First-principles data

F2K3NaO6P2 (P-3m1), neutral potassium vacancy (6-fold site), 28-atom cell, from the pure elements by MACE-MPA-0 (machine-learned potential) => defect formation enthalpy ΔH_f 4.0 eV